Simulation summary

Within r2SCAN, triclinic AlIn3N2PAs (P1) is found to have a volume per atom of 19 Å³ per atom. rhombohedral AgLaO2 (R-3m) was studied in WC, where its volume per atom equals 19 Å³ per atom. Within HSE06, orthorhombic Hf2TiN3 (Immm) is found to have a volume per atom of 11 Å³ per atom. tetragonal LiBTiO4 (I-4) was studied in r2SCAN, where its volume per atom equals 11 Å³ per atom. Within PET-OMat-S (machine-learned potential), Li3TaSe4 (P-43m) is found to have a volume per atom of 31 Å³ per atom. SrCu3S3O (Pm) was studied in r2SCAN+D3(BJ)-ATM, where its volume per atom equals 19 Å³ per atom. Within LDA, Ba2Rh2Zn (Immm) is found to have a volume per atom of 23 Å³ per atom. rhombohedral BaCuZnAl (R3m) was studied in vdW-DF3-opt2, where its volume per atom equals 23 Å³ per atom.